First-principles data

Compound  Case  Theory  Apparent activation barrier, referenced to the gas-phase reactant [eV]
reaction Ru(Me-amd)2(CO)2* → Ru(Me-amd)2(CO)* + CO* on Ru(0001) precovered with 3.8 NH per nm²  1.59 nm² cell, Me-amd: N,N'-dimethylacetamidinate  RPBE//rev-vdW-DF2  0.84